{"formula": "HfTaSi", "sg": "P4/nmm", "case": "(100) surface, 5.7 Å film", "xc": "LDA", "work function Φ [eV]": 3.9}
{"formula": "SnGeSSe3", "sg": "Cm, No. 8", "xc": "r2SCAN+D3(BJ)", "orientationally averaged effective hole mass (harmonic average) [m_e]": 0.379}